First-principles data

| Crystal | Symmetry | System | Theory | Remark | Result |
|---|---|---|---|---|---|
| Mn1 Pd1 Sb6 | Pn-3 | - | r²SCAN+rVV10 | - | ρ_calc 7.09 g/cm³; atomization energy per atom 3.24 eV per atom; density of states at the Fermi level 0.48 per eV per atom |
| CuSb | P63/mmc | - | r²SCAN+rVV10 | - | volume per atom 19.0 Å^3/atom |
| Bi4 Hf3 Ni3 | I-43d | - | DFT-r2SCAN | - | E_form -0.24 eV per atom |
| H6 Sr1 Th2 | P-3m1 | - | DFT-r2SCAN | - | B_0 72 GPa |
| Bi1 Mg3 O5 | P-1 | without spin polarization | r²SCAN+rVV10 | - | ρ_calc 5.93 g/cm³; atomization energy per atom 4.80 eV per atom; density of states at the Fermi level 0.054 per eV per atom |
| Cr6 Ga4 Pd1 | Cmc2_1 | (010) surface plane | DFT-r2SCAN | - | surface energy γ 2.07 J/m² |
| Hf3V2O8 | P2/m | - | DFT-r2SCAN | - | volume per atom 11.8 Å^3/atom |
| CoO(OH) | R3m | (11-20) surface, no spin | r²SCAN+rVV10 | - | surface energy γ 2.46 J/m² |
| O24 Ti15 Y1 | R-3 | - | r²SCAN+U | - | E_form -3.19 eV per atom |
| B1 Be1 Mo1 | P6_3/mmc | - | DFT-r2SCAN | - | volume per atom 9.3 Å^3/atom |
| CmNi | Cmcm | (111) surface plane | DFT-r2SCAN | - | surface energy γ 1.10 J/m² |
| Bi2 O6 Pt1 | P2_1/c | - | r²SCAN+rVV10 | - | theoretical minimum direct energy gap 0.60 eV |
| B1 O1 V3 | Cmcm | - | DFT-r2SCAN | - | ρ_calc 5.97 g/cm³; decomposition energy ΔE_d (compound minus competing phases) 57 meV per atom; atomization energy per atom 5.86 eV per atom; density of states at the Fermi level 0.36 per eV per atom |
| CuSiO3 (copper(II) metasilicate) | P-1 | - | r²SCAN+U | - | ρ_calc 4.14 g/cm³; decomposition energy ΔE_d (compound minus competing phases) 42 meV per atom |
| Mg3 O4 V1 | R-3m | - | DFT-r2SCAN | - | volume per atom 9.4 Å^3/atom |
| Cu4Ti3O8 | P2/c | - | DFT-r2SCAN | - | magnetic moment per atom 0.00 μ_B/atom |
| B29 Ba5 O4 | P2_1/c | - | DFT-r2SCAN | - | magnetic moment per atom 0.00 μ_B/atom |
| C1 N1 Sc1 Ti1 | R3m | - | DFT-r2SCAN | - | ρ_calc 4.57 g/cm³; decomposition energy ΔE_d (compound minus competing phases) 140 meV per atom; atomization energy per atom 6.72 eV per atom; density of states at the Fermi level 0.09 per eV per atom |
| Au3 Fe3 Mo1 Sn1 Zn1 | P4mm | - | DFT-r2SCAN | - | E_form -0.02 eV per atom |
| C1 Ca1 F1 Sb1 | Immm | - | DFT-r2SCAN | - | E_form -1.33 eV per atom |
| Cu2 Hg1 O4 Sn2 | P1 | - | r²SCAN+rVV10 | - | theoretical band gap 0.00 eV |
| La1 O4 Pd2 | I4_1/a | - | DFT-r2SCAN | the magnetic order is undecided | maximum magnetic moment on an individual atom 0.13 μ_B; magnetisation μ_0M 0.06 T; absolute spin polarisation at the Fermi level 28 %; ferromagnetic stabilization energy relative to the lowest competing magnetic order 4 meV per magnetic atom |
| Ga2 Sn3 Sr1 | Cmcm | - | DFT-r2SCAN | - | magnetic moment per atom 0.00 μ_B/atom |
| ZnCr5N4 | Cmcm | - | DFT-r2SCAN | - | volume per atom 10.1 Å^3/atom |